r2SCAN+rVV10 predicts that hexagonal CsHf3Bi2Sb3 in No. 194 has an average volume per atom of 31.6 A^3/atom.
r2SCAN+rVV10 predicts that monoclinic PdTaVS6 in No. 8 has an average volume per atom of 18.6 A^3/atom.
r2SCAN meta-GGA gives CoFe2Se4 in C2/m an average volume per atom of 19.9 A^3/atom.
r2SCAN meta-GGA predicts that Ca5Pd2Ge in Cmcm has an average volume per atom of 26.7 A^3/atom.